Formula & System & Functional & Remark & Result \\
\hline
MgO & substitutional Fe impurity at the Mg site (Fe$_{Mg}$), charge +1, spin 5/2, about Oh symmetry, nucleus: Fe with 6 O at 2.05 Å, part of the defect and with the most spin & DFT-HSE06 & transition-metal guests' couplings missed their lab check; the orbital term is left out, and may be large & principal value of A(⁵⁷Fe) closest to zero -21.0 MHz; ⁵⁷Fe hyperfine coupling constant A$_{2}$ (principal values A$_{1}$, A$_{2}$, A$_{3}$ in order of magnitude) -21.0 MHz; largest-magnitude principal value of the ⁵⁷Fe hyperfine tensor -21.0 MHz; core-electron contribution to the iron-57 contact hyperfine constant -29.7 MHz \\
the reaction RuF5* → RuF4* + F* on Al-terminated RuAl(100) precovered with 22.3 Ru per nm² & 1.07 nm² cell & optB88-vdW//rev-vdW-DF2 & the same calculation in rev-vdW-DF2 missed its lab check on clean surfaces' barriers; the layer rearranges into a lower form than its reference; an adsorbed state may be short-lived; it may split as it lands; the layer has a lower arrangement that the search missed; counts from the reactant's rearranged layer; the layer is metastable; further bonds break past the saddle & E$_{a}$ from the adsorbed reactant 0.83 eV \\
SiFI on the Co/Si-terminated (110) surface of CoSi$_{2}$ & - & r²SCAN+rVV10//rev-vdW-DF2 & the same calculation in rev-vdW-DF2 missed its lab check & formation energy referenced to gas-phase HF, SiH$_{4}$, HI and H$_{2}$ -3.09 eV \\
O vacancy near the interface of SiO$_{2}$ deposited on the polar faces of Al$_{0.25}$Ga$_{0.75}$N & N-face (000$\bar{1}$) Al$_{0.25}$Ga$_{0.75}$N/a-SiO$_{2}$ interface 2, site 1.4 Å into the SiO$_{2}$, bonded to 2 Si & HISS & one site in one model; shallow levels aren't counted & lowest-energy charge state with the Fermi level at the Al$_{0.25}$Ga$_{0.75}$N valence band edge 2 e; stable charge q at the Al$_{0.25}$Ga$_{0.75}$N conduction-band edge Fermi level position 0.00 e \\
reaction MoH2Cp2* → MoH2(Cp)* + (Cp)* on Si-terminated tetragonal MoSi2(112) precovered with 6.1 Cl per nm² & lateral cell area: 1.65 nm² & RPBE//rev-vdW-DF2 & the surface itself rearranges; the layer rearranges into a higher form than its reference, and a lower one may exist; the search may have missed a lower arrangement of the layer; may include a further rebuilding of the surface; DFT didn't follow the whole path; it binds differently on the clean surface; the clean surface's value is doubtful & change in transition-state energy from the clean surface, with both energies relative to the gas 3.36 eV \\
amorphous indium gallium zinc oxide with an atomic ratio of In:Ga:Zn = 3:2:1 & In atom (bonded to 5 O; 3.91 Å from the defect) at interstitial H (charge -1; as H on metal; nearest metals Ga at 1.6 Å, Zn at 1.8 Å, Ga at 2.9 Å, Ga at 3.2 Å and In at 3.4 Å) & HSE06 on r²SCAN geometries & such values missed their lab check, which had only other elements; a learned potential made the glass; usually not the lowest form at this charge & ¹¹⁵In NQCC (C_Q) 216 MHz \\
monoclinic HfO$_{2}$ & pair made of a substitutional Ti impurity at the Hf site and a native O interstitial (Ti$_{Hf}$–O$_{i}$), charge -1, spin 1/2, about C1 symmetry, nucleus: O with 1 O at 2.03 Å and 3 Hf at 2.08 to 2.22 Å, 2.03 Å from the atom with the most spin & DFT-HSE06 & this charge is never the stable one & ¹⁷O Fermi contact term -52.5 MHz; ¹⁷O anisotropic HFCC A$_{aniso}$ (A∥ = A$_{iso}$ + 2A_aniso) -65.5 MHz; electric quadrupole interaction constant eQV_zz/h of O-17 -4.21 MHz; nuclear quadrupole coupling asymmetry η 0.33; local spin population from Voronoi analysis 0.386 electrons; PAW-sphere s spin population of the atom 0.009 electrons \\
excess Co atom in non-crystalline Ta$_{3}$N$_{5}$ & +1 charge state, Fermi level at the middle of the gap, averaged over supercells using the most stable site in each & DFT-r2SCAN & not checked against measurements; a learned potential made the glass; the glass settled further in some cells & solution energy relative to bulk Co -0.61 eV; solution energy relative to a free Co atom -5.24 eV \\